Computed values

Task: estimate the BLYP result for the (100) surface plane of GeSi5 (space group I-4m2) (hydrogen-terminated film, 7.8 Å thick).
Answer: calculated band gap 1.4 eV